The (100) surface of In2GaAl2As5 (C2) (9.2 Å film) was studied in optB88-vdW, where its E_vac − E_CBM equals 3.74 eV.

Within rev-vdW-DF2, an atomically thin sheet of O4Sn3 (P21/c) (2L) is found to have an E_vac − E_CBM of 3.06 eV.

the Cl4HgK2(0 1 0) surface (C2/m) (thickness t = 4.2 Å) was studied in DFT-PBEsol, where its E_vac − E_CBM equals 3.51 eV.

Within HSE06+D3, an atomically thin sheet of SSe3Zr2 (Pmn21) (layer number N = 1) is found to have an E_vac − E_CBM of 5.03 eV.